First-principles data

Compound, Case, Functional, Remark, ²⁷Al isotropic hyperfine coupling constant [MHz], ²⁷Al dipolar hyperfine coupling b (A_∥ = a_iso + 2b) [MHz]
AlN (aluminium nitride), "defect pair of Al-site Li and Al-site Mg, charge -1, spin 1, about Cs symmetry, nucleus: Al with 4 N at 1.84 to 1.90 Å, 3.87 Å from the atom with the most spin, mean of 2 alike", PBEsol on HSE06 geometries, the isotropic part lacks core polarization, -10.2, 0.38
corundum (aluminium oxide), "defect pair of O-site C and Al-site Ga, charge +1, spin 1/2, about C1 symmetry, nucleus: Al with 6 O at 1.81 to 2.00 Å, 2.93 Å from the atom with the most spin", HSE, this charge is never the stable one; the isotropic part lacks core polarization, 13.7, 1.67